Simulation summary

compound	space group	case	functional	remark	result
SrCa₂WN₄	Pmn2₁	K_Sr, site fraction 1/4	BLYP	doubtful: it includes the strain energy of another functional's geometry	substitution energy 3.1 eV
Ba₂LaRuO₆	Fm3̄m	-	DFT-HSE06	not the ground state	theoretical band gap 2.2 eV
CaMgCu4Si2Se6Te2	Cm	-	DFT-HSE06	-	electron effective mass 0.19 electron masses
SrNiSi₂	R3m	Vac_Sr⁰, 32-site supercell, all Δμ = 0 relative to the elemental phases	DFT-HSE06	doubtful: it includes the strain energy of another functional's geometry	formation energy 2.3 eV
ZrSnSSe₃	Pmn2₁	free-standing 2D crystal, 2-layer-thick film	r2SCAN+D3(BJ)	-	cleavage energy 0.3 J/m²
YInI₆	C2	free-standing 2D crystal, 2-layer-thick film	r2SCAN+D3(BJ)	-	electron affinity 4.6 eV
Hf3Ti3C2N4	P3m1	Mo substituting for Hf (site 2 of 3), 1 in 12	DFT-HSE06	-	density of states within about 0.4 eV of the Fermi level 0.238 states/eV per atom
Cd2HgS2Se	I-4m2	Te substituting for S, 1 in 10	DFT-HSE06	-	theoretical widest gap near the Fermi level 1.188 eV; theoretical gap between filled and empty levels 1.188 eV
barium copper sulfur fluoride	-	thin film exposing the (100) face, thickness ≈ 8 Å, Cl substituted for the outermost F	DFT-PBEsol	-	ionization energy 4.6 eV
ScAuGa	P6̄m2	-	DFT-HSE06	-	density of states within about 0.4 eV of the Fermi level 0.329 states/eV per atom
Sr₂Ca₂Mg₂P₂BiSb	Cm	-	DFT-HSE06	-	volume 29 Å³ per atom
ZrNbNiP(0 1 0) slab	P2₁/m	8.9 Å thick layer	r2SCAN+rVV10	-	surface energy 2.7 J/m²